cubic Ni2ZnGa (space group No. 225) by r2SCAN meta-GGA -> wavelength of the reflectance dip 420 nm, reflectivity at the dip 26 %